monoclinic Ca4SO3Cl4 (C2) | HSE06+D3 | theoretical bandgap 3.83 eV
cubic PdCu4In (F-43m), Sn substitutional on In, 1 in 4 | r2SCAN meta-GGA | near-Fermi-level density of states (DOS, window half-width ≈ 0.4 eV) 0.349 states/eV per atom
MoCu3Se4 (P-43m), Cl substituting for Se, 1 in 16 | BEEF-vdW | near-Fermi-level density of states (DOS, window half-width ≈ 0.4 eV) 0.713 states/eV per atom
monoclinic HfS3 (P21/m), La substitutional on Hf, 1 in 8 | HSE06+D3(BJ) (remark: doubtful: it includes the strain energy of another functional's geometry) | energy of substitution 0.70 eV